Computed values

MoWGeSi3(010) surface [Amm2, orthorhombic], 9.1 Å thick by r²SCAN => vacuum work function 4.3 eV